Sn substituting for Al at the Σ5 (310)[001] symmetric tilt grain boundary in θ-CuAl2, most favorable segregation site, 1 solute per 0.91 nm² / DFT-r2SCAN / nearest Al neighbour distance from the Sn solute 2.78 angstrom / nearest Cu neighbour distance from the Sn solute 2.89 angstrom / Q_Bader(Sn solute) -0.42 e / Voronoi volume VV of solute Sn 18.6 Å3